PdGa2I6Br2 (space group C2/m)
functional: r2SCAN+rVV10
volume: 36.7 Å³/atom